Calculated properties

- antipolar orthorhombic (Pbca) Hf₀.₅Zr₀.₅O₂ doped with 9.38 cat.% Mn, charge-compensated by oxygen vacancies on 4.69% of the O sites, zero stress, one Zr₁₅Hf₁₄Mn₃O₆₁ special quasirandom structure (SQS): r2SCAN+rVV10 effective coordination number of Mn 5.4, mean bond length of Mn 2.161 Å, effective coordination number of Hf 6.6, mean bond length of Hf 2.121 Å, effective coordination number of Zr 6.6, mean bond length of Zr 2.144 Å
- P42/nmc-phase Hf₀.₅Zr₀.₅O₂ whose cation sites are 6.25% Mn and whose O sites are 3.12% vacant, the vacancies compensating the dopant, zero stress, one Hf₁₅Zr₁₅Mn₂O₆₂ special quasirandom structure (SQS): r2SCAN+rVV10 effective coordination number of Mn 5.2, mean bond length of Mn 2.129 Å, effective coordination number of Hf 6.5, mean bond length of Hf 2.130 Å, effective coordination number of Zr 6.8, mean bond length of Zr 2.157 Å